RaOs2O6 (radium osmium oxide) (Fd-3m, no. 227) by HSE06 => formation energy -1.45 eV atom⁻¹
LiAcF4 (I41/a) by HSE06 => calculated E_gap 9.29 eV
EuMgIn3 intermetallic (I-4m2, no. 119) by PBE => compression modulus 38 GPa
AgReO4 (I41/amd) by r2SCAN => ρ 6.25 g/cc, energy relative to competing phases 44 meV/atom, energy of cohesion 4.95 eV atom⁻¹ [expt.: AgReO4 (I41/a): density 7.05 g/cm³ (298 K)]